Simulation summary

| crystal | case | theory | remark | result |
|---|---|---|---|---|
| first intermediate in the aqueous cleavage of the Si-O bond of SiF3-OSi(CH3)3 (a cluster model of a silylated oxide or low-k film) by HF2⁻ | 3 further explicit waters, etchant at 1 mol/L, associative path; at this point: adduct | B3LYP-D4/C-PCM | - | length of the Si–O bond to the leaving group 1.645 angstrom |
| clean Co(0001) surface | O atom (bonded to O, and to Co of the surface) of intact adsorbed O2, coverage 1.19 per nm² | PBEsol ΔSCF on r2SCAN+rVV10 geometries | at best metastable, as a reacted form is lower | binding energy of the O 1s photoemission line (zero at the Fermi level, calibrated using one measured line) 530.21 eV |
| AlMe2Cl adsorbate on Si(100)-(2×1) with every dimer atom carrying one H | coverage 0.85 per nm², intact | r2SCAN+rVV10 | not checked against measurements; counts from the monomer, though the vapour can be largely dimers | adsorption energy, defined as E(adsorbate/surface) − E(surface) − E(free adsorbate) -0.59 eV |
| O vacancy in the interfacial region between an amorphous Al2O3 film and the ZnO(11-20) substrate | 5.5 Å into the ZnO from interface 1, total charge +1, reaction: H in the O vacancy → the vacancy + H on a nearby anion | DFT-r2SCAN | one path at one site in one model; the products have a lower arrangement; not checked against measurements | E_a,rev 1.00 eV; reaction energy 0.89 eV |